[HSE06 on r²SCAN geometries] amorphous In-Ga oxide (In:Ga = 2:1), O atom (bonded to 3 In; 2.64 Å from the defect) at an O vacancy holding one H (charge -1; as H on metal; the missing O was bonded to 3 In and 1 Ga; nearest metals In at 1.9 Å, Ga at 2.1 Å, In at 2.1 Å, In at 2.6 Å and In at 3.3 Å) (remark: such values missed their lab check; a learned potential made the glass; the structure isn't a minimum in HSE06; it may ionize in a larger cell; metals trap two of the electrons, and in HSE06 such forms are almost never as stable as charge +1): ¹⁷O NMR quadrupolar coupling parameter C_Q = 4.59 MHz
[DFT (r2SCAN)] As on the Si site at the Si-terminated NiSi2(111)/Si-terminated 3C-SiC(111) coincidence interface, solute replacing the most open Si atom, one per 1.13 nm², 9:13 surface-cell coincidence, 13.9° rotation, strain on SiC 2.9% and 2.9% (remark: not checked against measurements; an idealized interface, with no sites tried inside the SiC): E_seg relative to a substitutional site in bulk NiSi2 (negative if bound) = -0.67 eV